1. Zr6Al2GaC3 in C2/m, -1% biaxial strain in the (001) plane: PET-OMAD-S (machine-learned potential) volume 16.5 Å³/atom
2. CaPtP in I41md: PBEsol volume 19.1 Å³/atom
3. Fe5Ga in C2/m, monoclinic, uniaxial strain ∥ [010]: +0.8%: HSE06 volume 12.7 Å³/atom
4. Ba4Zr3PbO12 in Im-3m, cubic, uniaxial strain ∥ [111]: -0.8%: HSE06 volume 14.8 Å³/atom
5. AuPS2 in Pm, monoclinic, biaxially strained by +2% in the (100) plane: optB86b-vdW volume 22.4 Å³/atom
6. Hf2ZrLiN in P4/mmm, tetragonal: r2SCAN+SOC volume 17.4 Å³/atom
7. KAlSe2 in I-42d, tetragonal: r2SCAN volume 28.7 Å³/atom
8. Cu2HgGeS2Te2 in C2, monoclinic, biaxially strained by -1% in the (010) plane: PET-OMat-S (machine-learned potential) volume 24.4 Å³/atom